[DFT (PBEsol)] monoclinic Ga4BNP4 (Cm): V/N = 16 Å3/atom
[PET-OMat-S (machine-learned potential)] monoclinic Sn2Pt (P21/c), (010) facet, film 9.9 angstroms in thickness: surface formation energy = 0.7 J/m^2
[HSE03] tetragonal Mo4Nb5 (I4/mmm), (100) facet, film 14.4 angstroms in thickness: electron work function = 3.8 eV
[r2SCAN meta-GGA] tetragonal GaPt8 (I4/mmm): N(E) within ~0.4 eV of EF = 0.904 states/eV per atom
[r2SCAN meta-GGA] trigonal Al3CuPd2 (P-3m1): N(E) within ~0.2 eV of EF = 0.204 states/eV per atom
[r2SCAN meta-GGA] trigonal ZnCuIrY3Mg3 (P3), neutral C_i defect, 27-atom supercell: N(E) within ~0.4 eV of EF = 0.662 states/eV per atom
[rev-vdW-DF2] SnPb2O4 (P1): V/N = 18 Å3/atom
[DFT (PBEsol)] orthorhombic AlMn5 (Cmmm), (100) facet, film 7.8 angstroms in thickness (remark: doubtful): electron work function = 4.8 eV